First-principles data

| formula | symmetry | system | method | remark | result |
|---|---|---|---|---|---|
| unpassivated MgO(100) surface | - | etch step *Mg + *OH + HBr(g) → *Mg-Br + H2O(g) (HBr turning OH into H2O; once the site has reacted with 1 HBr), supercell cross-section 1.41 nm² | r2SCAN+rVV10 | not checked against measurements; a barrierless path may exist; a higher saddle may lie on the way; includes a rearrangement after desorption | overall barrier (largest rise from any state to a later one, desorption included) 1.26 eV |
| Ag diffusion along the coincidence interface of Cu(111) with Ti(0001) | - | matched at 4:3 surface cells, rotated by 30°, Ti strained by -0.6% and -0.6% | r2SCAN meta-GGA | this method missed its lab check; an idealized interface; may depend on the cell's width | energy of the Ag interstitial or interstitialcy above the most stable state of Ag there 1.84 eV |
| diffusion of the Si self-interstitial along the coincidence interface of tetragonal MoSi2(110) with β-Si3N4(0001) | - | matched at 3:1 surface cells, rotated by 29.9°, Si3N4 strained by 3.1% and 2.8% | DFT (PBEsol) | the same calculation in r2SCAN missed its lab check; an idealized interface; may depend on the cell's width | migration barrier in the easiest direction minus the bulk's, plus the segregation energy -4.23 eV |
| ordered Ga$_{0.125}$Al$_{0.875}$N | Cm, monoclinic | vanadium-on-Al substitution, atomically ordered alloy, substitution at the 4b Wyckoff site, 4 neighbouring N atoms, average site–N distance 1.89 Å | r2SCAN meta-GGA | - | local moment on the V atom (charge -1, in its PAW sphere) 2.39 μB |
| YMg$_2$Cu$_9$ | P6$_3$/mmc, hexagonal | r2SCAN-relaxed structure | r2SCAN + SOC + Boltzmann transport with a constant mean free path | the same calculation in r2SCAN missed its lab check; so anisotropic that a polycrystal's value can lie far from the mean | ordinary weak-field Hall coefficient at 295 K (negative if electron-like) (field along a) 2.31 ×10⁻¹⁰ m³/C; ordinary weak-field Hall coefficient at 295 K (negative if electron-like) (field along c) -2.22 ×10⁻¹⁰ m³/C; ordinary weak-field Hall coefficient at 295 K (negative if electron-like) (averaged over directions) 0.796 ×10⁻¹⁰ m³/C |
| SiH$_3$SiH$_2$ on Si-precovered (13.7 nm⁻²), Si-terminated NbSi$_2$(10$\bar{1}$2) | - | cell cross-section 1.53 nm^2 | optB88-vdW//rev-vdW-DF2 | the same calculation in rev-vdW-DF2 missed its lab check on clean surfaces; the layer has a lower arrangement that the search missed | formation energy (against SiH4(g) and H2(g)) -0.89 eV |
| β-Si3N4(0001) with 6.0 NH2 and 6.0 NH per nm² | - | etch step (*N)2(*NH)SiF + HF(g) + H2O(g) → (*N)2SiF2···*NH2 + H2O(g) (HF adding across the Si-N back bond (to *NH), with H2O as the proton's relay; biaxially strained by +4%), 1.62 nm² cell | r2SCAN+rVV10 | not checked against measurements | co-adsorption energy of both molecules before reaction (negative if bound) -1.45 eV |
| Ge | - | Ga at a substitutional site paired with the vacancy, at the measured lattice, charge 0, spin 1/2, about Cs symmetry, nucleus: Ge with 4 Ge at 2.45 to 2.47 Å, 4.15 Å from the atom with the most spin | DD-PBE0 on HSE06 geometries | sensitive to the k-mesh; rough, as it's sensitive to the k-mesh; the isotropic part lacks core polarization | isotropic ⁷³Ge hyperfine coupling a -13.6 MHz; axial ⁷³Ge hyperfine coupling b (A∥ = a + 2b) -1.71 MHz |
| HfO$_2$ | Pca2$_1$, orthorhombic | La-on-Hf substitution paired with a Ta-on-Hf substitution, charge +1, spin 1/2, about C1 symmetry, nucleus: Hf with 7 O at 2.03 to 2.28 Å, 4.0 Å from the atom with the most spin | DD-PBE0 on HSE06 geometries | a lower, rearranged state exists; the electron may be partly the host's own | net spin on the atom (in its Voronoi cell) 0.007 electrons |
| silicon-doped c-SrTiO$_3$ (Pm-3m) (Si on 12.5% of Ti sites, 2.1×10²¹ Si atoms per cm³) | - | periodic array of neutral dopants, at the undoped r2SCAN lattice, site symmetry m-3m | r2SCAN meta-GGA | not checked against measurements | mean nearest-neighbor distance of Si 1.853 Å; displacement of Si from the lattice site 0.00 Å; mean nearest-neighbor distance of the replaced atom in the undoped host 1.953 Å |
| 4H-SiC | - | Cl-on-C substitution paired with a P-on-Si substitution, 4H polytype, charge 0, Cs symmetry, local vibrational mode: the highest of 3, mostly of atoms other than the defect's P, in a phonon gap | r2SCAN meta-GGA | its lab check passed, but had no case like this | isotope shift of the harmonic wavenumber (¹³C in place of ¹²C at a C 1.81 Å from the defect's P) -17.5 cm-1 |
| aqueous cleavage of the Si-As bond of SiF3-AsH2 (a cluster model of arsenic-doped silicon) by HF | - | microsolvated by 3 extra waters, 1 mol/L etchant, associative route, not the most favorable path found | PBE0-D3(BJ)/SMD//B3LYP-D4 | this method missed its lab check; a structure keeps a stray imaginary mode | Gibbs energy barrier at 25 °C (largest rise from the reactants or any minimum reached first) 40.3 kJ/mol |